Simulation summary

According to HSE06, interstitial H near the interface of orthorhombic HfO2(100) on amorphous SiO2 (3.5 Å into the orthorhombic HfO2 from interface 1, bonded to 1 O at charge +1, bonded to 3 Hf at charge -1) (remark: one site in one model; a metastable level; the H stays a proton, with its electrons on the stack's own atoms; this method missed its lab check; includes rebonding) has a vertical level above valence band of orthorhombic HfO2 (charge 0 to +1) of 3.66 eV, a relaxation energy after the vertical transition (charge 0 to +1) of 1.83 eV and a mass-weighted displacement ΔQ between the charge states (+1/0) of 4.8 amu^½ Å.